Calculated properties

| formula | symmetry | method | G [GPa] | E [GPa] |
|---|---|---|---|---|
| NbTeSe | R3m, No. 160 | DFT (r2SCAN) | 20 | 48 |
| RbPd3O6 | C2/m, No. 12 | DFT (r2SCAN) | 25 | 64 |
| Cu4CdP10 | R3m, No. 160 | DFT (r2SCAN) | 39 | 91 |
| Ni2BeSi | Fm-3m, No. 225 | DFT (r2SCAN) | 81 | 217 |